First-principles data

| Crystal | Symmetry | Case | Functional | Remark | Result |
|---|---|---|---|---|---|
| AgAu4Sn | C2/m | - | WC | doubtful: it includes the strain energy of another functional's geometry | energy of mixing from Ag5Sn and Au5Sn in the C2/m structure -28.63 meV/atom |
| NbWIr6 | P-6m2 | neutral H interstitial, 24-atom cell | r2SCAN | - | largest shift of a host atom 0.077 Å |
| Al12V (001) surface | Im-3 | thickness t = 3.8 Å | PBEsol | - | work function 4.2 eV |
| Mg2Sc2Ag3 | R-3m | - | HSE06 | - | calculated band gap 0.0 eV |
| Al2Ga6NP7 | R3m | point defect S(P) (site 3 of 7), substitution level 1/21 | HSE06 | - | calculated gap between filled and empty levels 0.000 eV |
| C4N4Nb5Zr3 | P1 | neutral point defect V(Zr) (next to 4 C and 2 N), 32-atom supercell, elemental reference states | rev-vdW-DF2 | doubtful: it includes the strain energy of another functional's geometry | formation energy 5.4 eV |
| MgSc4Ag5 | P4/mmm | (110) surface, 9.4 Å film | r²SCAN+D3(BJ)-ATM | - | surface energy 1.3 J/m2 |
| Hg4Se3Te3Zn2 | Pm | point defect S(Se) (site 1 of 3), substitution level 1/6 | r2SCAN | - | lattice constant a 7.587 Å; lattice constant b 4.367 Å; lattice constant c 10.76 Å; mean distance from the doped site to its 4 nearest neighbours 2.531 Å; change in volume per atom -0.999 % |
| BaF12Rh2 | P-1 | - | r2SCAN | - | largest spin moment on one atom 1.056 μB |
| As4BGa2In | R3m | point defect Hg(In), substitution level 1/4 | r2SCAN | - | lattice constant a 3.915 Å; lattice constant c 39.34 Å; mean distance from the doped site to its 4 nearest neighbours 2.569 Å; change in volume per atom -0.610 % |
| C15 Co2Ti | Fd-3m | point defect Sc(Co), substitution level 1/16 | r2SCAN | - | lattice constant a 6.661 Å; mean distance from the doped site to its 6 nearest neighbours 2.418 Å; change in volume per atom 3.801 % |
| AlAs4In4Sb | I-4m2 | point defect Cd(Al), substitution level 1/5 | HSE06 | doubtful: it includes the strain energy of another functional's geometry | substitution energy 1.2 eV |